DFT results

InGa5P6(010) in Cm, 17.5 Å film by HSE06@PBE -> E_vac − E_VBM 5.72 eV
ordered Mg0.5Zn0.5Cl2, substitutional Cu impurity at the Zn site (Cu_Zn) in a sheet, 25% Cu by HSE06+D3(BJ) -> E_vac − E_VBM 8.73 eV
Sn2Si3C4Ge in R3m, (11-20) surface, 3.4 Å film by GGA-PBEsol -> E_vac − E_VBM 4.78 eV
NaCl-type SrO(001), 15.6 Å film by LAK -> E_vac − E_VBM 3.86 eV